First-principles data

orthorhombic scandium molybdenum oxide Sc2MoO6 (No. 19) by DFT (r2SCAN) => calculated bandgap energy 2.7 eV